Simulation summary

crystal; case; method; remark; E_seg,min (bulk interstitial reference in RuAl, negative = bound) [eV]
interstitial N at the Σ3 (112)[1-10] symmetric tilt grain boundary in CsCl-type RuAl; one solute atom per 0.87 nm²; DFT (PBEsol); not checked against measurements; -1.06